Simulation summary

* interstitial Ir atom in low-density a-SiO₂, Fermi energy at midgap: PBEsol on r2SCAN geometries (remark: not checked against measurements; the glass is a bond-switching model) most stable charge state 0.00 e